When Cd(Zn) in chalcopyrite Sb2SnZn (1 in 8) is calculated with DFT-r2SCAN, the lattice constant a is 6.354 Å, the lattice constant c is 12.69 Å, the mean distance from the doped site to its 4 nearest neighbours is 2.788 Å and the change in volume per atom is 1.319 %.
We ran DFT-r2SCAN on Vac(C)⁰ (site 7 of 8) in C8HfTa3V4 [Pm] (32-atom cell, from the pure elements) and found that its defect formation energy is 0.4 eV.
When the (110) face of wolframite-type FeMoO4 (7.1 Å film) is calculated with DFT-PBEsol, the work function is 5.4 eV.
We ran MS0 on Sb(In)⁰ (site 2 of 3) in Al4GaIn3Sb8 [Pm] (32-atom cell, from the pure elements) (remark: doubtful: it includes the strain energy of another functional's geometry) and found that its defect formation energy is 1.6 eV.